Computed values

Mg2Cd3InCu2 (space group C222) by DFT (PBEsol) => DOS near EF (about ±0.2 eV) 0.326 states/eV per atom
CTi2 (space group P-3m1) by hybrid DFT (HSE06) => DOS near EF (about ±0.2 eV) 0.429 states/eV per atom, mean Fermi velocity ⟨vF⟩ 3.922 10⁵ m/s, polycrystalline shear modulus in the Voigt-Reuss-Hill approximation 75.22 GPa, E_VRH 194.1 GPa, c11 391.8 GPa, c12 72.58 GPa